Calculations on an Al(i) center in Ni2Si (dinickel silicide) (Pnma, orthorhombic) with PBEsol on r²SCAN geometries (remark: not checked against measurements; it pushes an atom of Si off its site) yield a solution energy of Al relative to bulk Al of 3.06 eV.